Simulation summary

| Formula | Space group | System | experiment | Functional | Remark | Result |
|---|---|---|---|---|---|---|
| Be₅Fe₂Al₄ | C2/m | Zn at the Be position (Zn(Be)) (site 3 of 3), 1 out of 15 | - | DFT (PBE) | - | ΔE_sub 0.75 eV |
| HP3-silicon(IV) sulfide | - | (110) slab, film thickness 9.7 Å | - | r2SCAN meta-GGA | - | calculated E_gap 2.80 eV |
| Pb2HfSnO6 | Amm2 | N substituting for O (site 5 of 5), 16.7% N | - | DFT (PBE) | - | net magnetic moment of the simulation cell (spin only) 1 μB; max. atomic spin moment ms 0.497 μB |
| gallium(III) antimonide-I | - | (110) slab, film thickness 17.1 Å | electron affinity 4.06 eV (single crystal, (110) face, photoelectric threshold minus gap) | DFT-LDA | - | electron affinity (EA) 4.25 eV |
| CuSnO₂ | P4mm | ultrathin sheet, 1L | - | LDA+U | doubtful | density of states N(E) averaged over approximately EF ± 0.2 eV 0.271 states/eV per atom |
| NiSb2 | Pnnm | (100) surface, 7.8 Å film | - | PET-OMat-S (machine-learned potential) | - | E_surf 0.94 J/m2 |
| PbSnSeTe | R3m | Bi at the Te position (Bi(Te)), 1 out of 7 | - | DFT (PBEsol) | - | lattice constant a 4.377 Å; lattice parameter c 21.52 Å; average distance from the dopant site to its 6 nearest neighbors 3.124 Å; atomic volume change ΔΩ/Ω0 -0.666 % |
| HfZrCo₂Ni₂Si₄ | C2/m | - | - | DFT-LDA | - | V/N 12.9 Å^3/atom |
| InGa₂P₃ | Cm | Mg at the In position (Mg(In)), -3.6% (112̄0) biaxial strain ({110} of the parent cubic lattice), 11.1% Mg-doped | - | DFT (PBE) | - | calculated max. energy gap near EF 0.806 eV; calculated occupied-unoccupied gap 0.000 eV |
| BaTeS₂ | P4̄2₁m | - | - | DFT (PBEsol) | - | formation energy from the elements -1.15 eV atom⁻¹ |
| PdSe | P-3m1 | Au substituting for Pd, 1 in 18 | - | SevenNet-0 (machine-learned potential) | - | ΔE_sub 0.85 eV |
| Ni₂Ag₃ | C2/m | - | - | PET-OMat-S (machine-learned potential) | - | V/N 14.9 Å^3/atom |
| WMo | Cmmm | (010) slab, film thickness 11.1 Å | - | DFT (PBEsol) | - | E_surf 3.32 J/m2 |
| MgCdO₂ | P4/mmm | - | - | PBE+D3 | - | bulk modulus 133 GPa |
| CuAu-type NaBi | - | - | a = 4.9 Å (L1_0, face-centred tetragonal cell), density 6.65 g/cm³ (X-ray) | r2SCAN meta-GGA | - | lattice constant a 3.414 Å; lattice parameter c 4.838 Å; density ρ 6.829 g/cc; nearest-neighbor distance averaged over all atoms 3.414 Å; shortest interatomic distance d_min 3.414 Å |
| Li₂La₂Si₂Ge | Cmc2₁ | - | - | DFT (PBEsol) | - | avg. distance from Si to its 3 NNs 2.570 Å |
| GeSi2N4 | Pm | - | - | PBE0 | - | calculated max. energy gap near EF 6.069 eV; calculated occupied-unoccupied gap 6.069 eV |
| InGaSe₂ | P6̄m2 | Pb at the Ga position (Pb(Ga)), 1 out of 8 | - | MACE-MPA-0+D3(BJ) (machine-learned potential) | - | ΔE_sub 1.11 eV |
| AuCu₂Sn | Amm2 | neutral Sn vacancy (V(Sn)) (site 2 of 2), pure-element reservoirs, 32-atom supercell | - | BLYP | doubtful: it includes the strain energy of another functional's geometry | ΔEf -0.90 eV |
| Ca₂P | R3̄m | O at the P position (O(P)), 25% O doping, -1% biaxial strain in the (0001) plane | - | DFT (PBE) | - | lattice constant a 4.122 Å; lattice parameter c 19.50 Å; average distance from the dopant site to its 6 nearest neighbors 2.586 Å; atomic volume change ΔΩ/Ω0 -5.231 % |
| Mg₄Ag₅Cd | P4/mmm | In at the Mg position (In(Mg)) (site 1 of 2), In doping level: 25% | - | AM05 | - | density of states N(E) averaged over approximately EF ± 0.4 eV 0.253 states/eV per atom |
| rhombohedral lanthanum gallium oxide | - | Si at the Ga position (Si(Ga)), 1 out of 6 | - | DFT (PBE) | - | ΔE_sub -0.14 eV |
| α-cristobalite silicon(IV) oxide | P4₁2₁2 | (001) slab, film thickness 7.1 Å | SiO2 (phase not stated): electron affinity 0.9 eV | DFT (PBE) | - | electron affinity (EA) 4.55 eV |
| Pd₂In₃ | P3̄m1 | (101̄0) slab, film thickness 4.0 Å | - | PET-MAD-S 1.6 (machine-learned potential) | - | E_surf 1.26 J/m2 |